Formula & Space group & System & Method & Remark & Result \\
\hline
N dangling bond (backed by two Si) with S in place of the N near the interface of nitrided SiO2 on Si(001) & - & 2.0 Å into the amorphous SiO2 from interface 2 & HISS & one site in one model; not checked against measurements & passivation reaction energy (negative if exothermic) exchanging atoms with orthorhombic S8 and N2 molecules (Fermi level at mid-gap of Si) -0.87 eV \\
the gas-phase dissociation CoBr(CO)2 → Co(CO)2 + Br & - & - & r2SCAN-D4//ωB97X-D3(BJ) & not checked against measurements; the double hybrid and the other functionals disagree & bond dissociation energy at 0 K 3.37 eV \\
Mg-Rh compound Mg$_{2}$Rh & No. 139 & - & r2SCAN+SOC + Boltzmann transport & the same calculation in r2SCAN missed its lab check & a-axis electron mean free path at 295 K, ρλ/ρ$_{ph}$ 21.7 nm; electron mean free path λ along c at 295 K, from the ρλ product and the phonon-limited resistivity 21.9 nm; current-weighted electron MFP along a at 295 K 23.0 nm; electron mean free path along [001], weighted by contribution to the current, at 295 K 23.0 nm \\
antipolar orthorhombic (Pbca) ZrO2 with Si on 6.25% of the cation sites & - & stress-free, one quasi-random Zr30Si2O64 cell & r2SCAN & not checked against measurements & energy relative to the polar o-phase (Pca2_1) 32.4 meV per formula unit \\
an intermediate of the gas-phase ligand exchange Al(CH3)2Cl + AlI3 → Al(CH3)ClI + Al(CH3)I2 & - & singlet, with both the old and the new bonds & ωB97X-D3(BJ) & - & Al-C bond distance (bond that forms during the reaction) 2.07 angstrom; Mayer bond order of the Al–C bond formed in the reaction 0.73 \\
the reaction Rh(cyclo[CH2CH2CHCHCH2CHCHCH])(acac)* → Rh(acac)* + cyclo[CH2CH2CHCHCH2CHCHCH]* on Rh(211) & - & acac: acetylacetonate & optB88-vdW//rev-vdW-DF2 & this method puts whole depositions too far uphill & energy of reaction with all species adsorbed separately -0.18 eV \\
bare Ru(0001) & - & MoO2Cl2 adsorbed on a full inhibitor layer of acetylacetone (enol) (bound by Hacac → C5H7O2* + ½ H2; 2.5 per nm²), 1.57 nm² cell & transition-state theory on optB88-vdW//r2SCAN+rVV10 & not checked against measurements; with estimated vibrations & Arrhenius activation energy for molecular desorption (400 °C) 0.87 eV; log10(k$_{des}$/s⁻¹) for molecular desorption at 250 °C 9.0; log10(k$_{des}$/s⁻¹) for molecular desorption at 400 °C 10.9; log10(k$_{des}$/s⁻¹) for molecular desorption at 550 °C 12.1 \\
alpha-cristobalite SiO$_{2}$ (101) surface carrying 4.9 × 10¹⁴ single silanols/cm² & - & band of the skeletal bend at Si bonded to three Cl and O (mixed with the antisymmetric Si-Cl stretch of Cl bonded to Si; bend of OH bonded to Hf; one mode per cell) at the reacting site after the step Hf-O-H* + SiCl4 → Hf-O-SiCl3* + HCl (earlier: HfCl4 binds at O-H and loses Cl as HCl, then H2O replaces the grafted group's Cl with OH, releasing HCl (three times)), 1.6 nm² cell & rev-vdW-DF2 & such values missed their lab check in r2SCAN+rVV10; the product may have lower forms & ν̃_harm 613 1/cm \\
aqueous cleavage of the Si-O bond of Si(OH)3-OAl(OH)3⁻ (a cluster model of a silicate of Al) by acid hydrolysis with H3O⁺ & - & 3 further explicit waters, etchant at 1 mol/L, associative path & ωB97M-V/SMD//B3LYP-D4 & this method missed its lab check; the metal has fewer neighbors than in many solids, so may react far more easily than its film; the metal may hold too few waters; forms with a further bridge, which can be much lower, were left out & free energy of activation ΔG$_{act}$ (25 °C, max. rise from reactants or any prior minimum) 85.8 kJ mol⁻¹; common logarithm of the transition-state theory (TST) rate per bond per second in 1 molar etchant at 25 °C -2.2 \\
elementary step CHCHCHO* + * → CHCHCH* + O* on Cu(111) & - & - & rev-vdW-DF2 & - & breaking C-O bond distance at the TS 2.02 angstrom; TS imaginary mode frequency with a frozen slab (absolute value) 312 1/cm; net QTAIM charge on the adsorbate in the transition state -1.28 e; ZPE difference between transition state and initial state -0.07 eV \\
PF$_{2}$ on Mo/N-terminated β-Mo$_{2}$N(001) & - & - & rev-vdW-DF2 & some starts fell apart, so it may be short-lived & closest P(ads)–Mo(surf) contact 2.36 angstrom; closest F(ads)–Mo(surf) contact 2.38 angstrom; longest F-P bond length in the adsorbate 1.73 angstrom \\
amorphous SiN:H network in which H makes up 20% of the atoms (Si$_{44}$N$_{62}$H$_{26}$ cell) & - & one Ar atom, at one cell's bottleneck, in a ring of 7 Si and 7 N atoms, centred 1.72 Å from the nearest atom of the undisturbed glass, closest contact Ar to H 2.33 Å & r2SCAN+rVV10 & the glass is a bond-switching model; bonds of the glass change & distance covered in the barrier-crossing hop 5.9 angstrom; maximum host-atom displacement between the endpoints of the migration step 0.9 angstrom; diffusion barrier of that individual hop from its less stable site, with coarser settings 1.55 eV; E$_{m}$ of that single hop from its lower-energy site (coarser settings) 2.24 eV \\
zinc blende Al0.83Sc0.17N with O on 12.5% of the anion sites and compensating vacancies on 4.17% of the cation sites & - & stress-free, one quasi-random Al38Sc8N42O6 cell & r2SCAN+rVV10 & the same calculation in HSE06 missed its lab check & computed energy gap (counting any defect levels) 3.25 eV \\
O at the Ru(0001)/N-terminated WC-type TaN(0001) coincidence interface & - & one solute atom per 1.01 nm², matched at 16:13 surface cells, rotated by 13.9°, TaN strained by 2.2% and 2.2% & r2SCAN & this method missed its lab check; an idealized interface, with no sites tried inside the TaN; the fracture surfaces are metastable & free-surface minus interface segregation energy per solute atom (Rice-Wang, negative = embrittling), with the solute on the Ru fracture surface -2.15 eV; ΔW$_{sep}$ per unit area, solute staying with the Ru slab on separation -0.34 J m⁻² \\
dissociative ionization of gaseous TeOBr$_{2}$ into TeOBr + Br⁺ + 2 e⁻ by electron impact & - & - & PBE0-D3(BJ)//ωB97X-D3(BJ) & not checked against measurements & thermodynamic threshold energy at 0 K 13.85 eV \\
hydroxylated (0001) surface of α-Al$_{2}$O$_{3}$ with a bridging OH density of 15.3 nm⁻² & - & reaction O-H* + Al(OiPr)3 → O-Al(OiPr)2* + iPrOH (first ligand exchange), 1.37 nm² cell & rev-vdW-DF2//r2SCAN+rVV10 & not checked against measurements; other bonds change too & reaction energy from separated reactants to separated products -1.44 eV \\